BaNi₂Sb₂ [I4/mmm] by r2SCAN+rVV10 → mass per unit volume 7.36 g/cc, cohesive energy (E_coh) 4.12 eV atom⁻¹, Fermi-level density of states 0.523 per eV per atom
La4Y7Mg7Cu2 [P4mm], no spin by DFT (r2SCAN) → mass per unit volume 4.39 g/cc, cohesive energy (E_coh) 3.32 eV atom⁻¹, Fermi-level density of states 1.09 per eV per atom
(C₄H₄N₂)(Br₂) [C2/m] by r2SCAN+D4 → mass per unit volume 2.43 g/cc, energy above the convex hull of competing phases 332 meV per atom
Ba₂CoSbO₆ [C2/c] by DFT (PBEsol) → mass per unit volume 7.00 g/cc, Fermi-level density of states 0.51 per eV per atom
RbAgMn3Se4 [P2] by r2SCAN+rVV10 → mass per unit volume 4.48 g/cc, energy above the convex hull of competing phases 33 meV per atom, cohesive energy (E_coh) 3.70 eV atom⁻¹
HfNbSi₄ [P6₂22] by DFT (r2SCAN) → mass per unit volume 6.98 g/cc, energy above the convex hull of competing phases 48 meV per atom, cohesive energy (E_coh) 5.75 eV atom⁻¹, Fermi-level density of states 0.19 per eV per atom
KPbBiCl6 [F-43m] by r2SCAN+rVV10 → mass per unit volume 3.32 g/cc, cohesive energy (E_coh) 3.02 eV atom⁻¹
Si₂H₄Cl₃ [P1] by PBE+D3 → mass per unit volume 1.62 g/cc
NaCN (sodium cyanide) [Imm2] by DFT (r2SCAN) → mass per unit volume 1.71 g/cc, energy above the convex hull of competing phases 196 meV per atom, cohesive energy (E_coh) 4.78 eV atom⁻¹; vs experiment: NaCN (cubic, Fm-3m): density = 1.6 g/cm³
KCdGaS₃ [P222₁] by DFT (r2SCAN) → mass per unit volume 3.33 g/cc
TiP-type hafnium monophosphide by DFT (r2SCAN) → mass per unit volume 9.68 g/cc, energy above the convex hull of competing phases -151 meV per atom, cohesive energy (E_coh) 6.31 eV atom⁻¹, Fermi-level density of states 0.27 per eV per atom; vs experiment: density = 9.78 g/cm³ (hexagonal, theoretical density)
SmPtSb [F-43m] by DFT (PBE) → mass per unit volume 10.30 g/cc, energy above the convex hull of competing phases -129 meV per atom
NaCuMnSe₂ [P3m1] by DFT (r2SCAN) → mass per unit volume 4.79 g/cc, energy above the convex hull of competing phases -10 meV per atom, cohesive energy (E_coh) 3.50 eV atom⁻¹
LuIrBeSi₂ [I4̄m2] by DFT (PBE) → mass per unit volume 9.50 g/cc, cohesive energy (E_coh) 5.59 eV atom⁻¹, Fermi-level density of states 0.31 per eV per atom
NaTlS₂ [I4̄2d] by DFT (r2SCAN) → mass per unit volume 4.34 g/cc, energy above the convex hull of competing phases -4 meV per atom, cohesive energy (E_coh) 2.96 eV atom⁻¹
Hg3CdO4 [C2/m] by r2SCAN+rVV10 → mass per unit volume 10.31 g/cc, energy above the convex hull of competing phases 27 meV per atom, cohesive energy (E_coh) 2.51 eV atom⁻¹